First-principles data

Task: estimate the HSE06 on r2SCAN+rVV10 geometries result for Mg-substituted polar orthorhombic HfO2 with Mg on 6.25% of cation sites and 3.12% of the O sites vacant to compensate it ((111) epitaxial film, biaxial strain of +2%, alloy modelled by one Hf30Mg2O62 SQS, spatially uniform switching where the spacer layers turn polar and the polar layers turn into spacers) (remark: not checked against measurements; may be too low, as this method's own top may lie elsewhere; another path to the same state is lower).
Answer: switching barrier E_b 55.2 meV per formula unit

Q: What does r2SCAN+rVV10 give for the reaction SiH2I2 → SiH2I* + I* (dissociative adsorption) on unpassivated Si(100) with a p(2×2) buckled-dimer reconstruction (1.18 nm² surface cell) (remark: this method missed its lab check on barriers; no saddle was found; the barrier from the intact adsorbed state is unknown)?
A: The barrier height relative to the starting point of the path is 0.00 eV.